First-principles data

According to r²SCAN+U+rVV10, monoclinic Br1 I3 V2 [C2/m, #12] has an electron mass (along b) of 1.2 m_e, an electron mass (normal to the ab plane) of 5.3 m_e and an electron mass (along a) of 7.1 m_e.